{"compound": "Lu7YO12", "space_group": "I212121", "method": "r2SCAN", "elastic constant C11 [GPa]": 244, "elastic constant C12 [GPa]": 120, "elastic constant C13 [GPa]": 120, "elastic constant C22 [GPa]": 244, "elastic constant C23 [GPa]": 120, "elastic constant C33 [GPa]": 245}
{"compound": "AsOF", "space_group": "Cc, monoclinic", "method": "r2SCAN+rVV10", "elastic constant C44 [GPa]": 11.2, "elastic constant C55 [GPa]": 3.7, "elastic constant C66 [GPa]": 3.6, "elastic constant C15 [GPa]": 2.1, "elastic constant C25 [GPa]": -0.6, "elastic constant C35 [GPa]": -4.1}
{"compound": "HfZr3Si4", "space_group": "Pm", "method": "r2SCAN", "elastic constant C11 [GPa]": 318, "elastic constant C12 [GPa]": 77.0, "elastic constant C13 [GPa]": 80.8, "elastic constant C22 [GPa]": 258, "elastic constant C23 [GPa]": 113, "elastic constant C33 [GPa]": 247}
{"compound": "CoRuAs4", "space_group": "P2/m, monoclinic", "method": "r2SCAN", "elastic constant C11 [GPa]": 309, "elastic constant C12 [GPa]": 111, "elastic constant C13 [GPa]": 79.3, "elastic constant C22 [GPa]": 223, "elastic constant C23 [GPa]": 47.3, "elastic constant C33 [GPa]": 364}
{"compound": "CaAgScTe3", "space_group": "P21/m, monoclinic", "method": "r2SCAN+rVV10", "elastic constant C11 [GPa]": 57.5, "elastic constant C12 [GPa]": 24.8, "elastic constant C13 [GPa]": 39.2, "elastic constant C22 [GPa]": 91.9, "elastic constant C23 [GPa]": 33.9, "elastic constant C33 [GPa]": 59.6}
{"compound": "La6BiSb2Se3", "space_group": "C2/m, monoclinic", "method": "r2SCAN+rVV10", "elastic constant C11 [GPa]": 148, "elastic constant C12 [GPa]": 20.9, "elastic constant C13 [GPa]": 23.4, "elastic constant C22 [GPa]": 110, "elastic constant C23 [GPa]": 64.0, "elastic constant C33 [GPa]": 106}
{"compound": "CaZn2Al4", "space_group": "Cmmm, orthorhombic", "method": "r2SCAN", "elastic constant C11 [GPa]": 89.7, "elastic constant C12 [GPa]": 64.6, "elastic constant C13 [GPa]": 57.5, "elastic constant C22 [GPa]": 115, "elastic constant C23 [GPa]": 45.5, "elastic constant C33 [GPa]": 106}
{"compound": "C6H4CrErNO6", "space_group": "P212121, orthorhombic", "method": "r2SCAN+rVV10", "elastic constant C11 [GPa]": 85.7, "elastic constant C12 [GPa]": 22.1, "elastic constant C13 [GPa]": 27.4, "elastic constant C22 [GPa]": 83.6, "elastic constant C23 [GPa]": 28.5, "elastic constant C33 [GPa]": 137}
{"compound": "ScZrMo2C3", "space_group": "Cm, monoclinic", "method": "r2SCAN", "elastic constant C44 [GPa]": 116, "elastic constant C55 [GPa]": 78.8, "elastic constant C66 [GPa]": 120, "elastic constant C15 [GPa]": -16.8, "elastic constant C25 [GPa]": -0.9, "elastic constant C35 [GPa]": -22.6}
{"compound": "YCoP", "space_group": "I41md", "method": "r2SCAN", "elastic constant C11 [GPa]": 195, "elastic constant C12 [GPa]": 75.7, "elastic constant C13 [GPa]": 95.3, "elastic constant C33 [GPa]": 227, "elastic constant C44 [GPa]": 62.4, "elastic constant C66 [GPa]": 68.2}
{"compound": "Sc4BiSe2", "space_group": "Cmcm, orthorhombic", "method": "r2SCAN", "elastic constant C11 [GPa]": 128, "elastic constant C12 [GPa]": 60.7, "elastic constant C13 [GPa]": 49.9, "elastic constant C22 [GPa]": 99.1, "elastic constant C23 [GPa]": 67.5, "elastic constant C33 [GPa]": 119}
{"compound": "In2GaSn", "space_group": "P4/mmm, tetragonal", "method": "r2SCAN", "elastic constant C11 [GPa]": 56.8, "elastic constant C12 [GPa]": 44.0, "elastic constant C13 [GPa]": 43.3, "elastic constant C33 [GPa]": 46.1, "elastic constant C44 [GPa]": 0.9, "elastic constant C66 [GPa]": 21.6}
{"compound": "CaNiIn6", "space_group": "P4/mmm, tetragonal", "method": "r2SCAN", "elastic constant C11 [GPa]": 87.5, "elastic constant C12 [GPa]": 34.2, "elastic constant C13 [GPa]": 44.5, "elastic constant C33 [GPa]": 87.4, "elastic constant C44 [GPa]": 24.8, "elastic constant C66 [GPa]": 28.8}
{"compound": "C12H8Cl2N4Ni", "space_group": "P21/c, monoclinic", "method": "r2SCAN+rVV10", "elastic constant C46 [GPa]": 1.4}
{"compound": "Li2O2", "space_group": "Pnma", "method": "r2SCAN", "elastic constant C44 [GPa]": 22.8, "elastic constant C55 [GPa]": 66.1, "elastic constant C66 [GPa]": 22.9}
{"compound": "BaYb2O4", "space_group": "Pnma", "method": "r2SCAN", "elastic constant C11 [GPa]": 201, "elastic constant C12 [GPa]": 71.9, "elastic constant C13 [GPa]": 89.2, "elastic constant C22 [GPa]": 273, "elastic constant C23 [GPa]": 85.2, "elastic constant C33 [GPa]": 212}